DFT results

| compound | case | functional | shortest Se(adsorbate)-Ir(surface) bond length [angstrom] | largest change in Se-H bond length on adsorption [angstrom] |
|---|---|---|---|---|
| H2Se adsorbed on Ir(111), with a quarter layer of O in fcc hollows (2×2) | coverage 0.98 per nm², intact | r2SCAN+rVV10 | 2.46 | 0.019 |